Hf2Ni2AlAs [I-42d] (uniaxial strain ∥ [001]: +1%) was studied in MACE-MPA-0 (machine-learned potential), where its strain energy Es equals 0.846 meV/atom and its uniaxial stress σ (positive in tension) equals 1.595 GPa.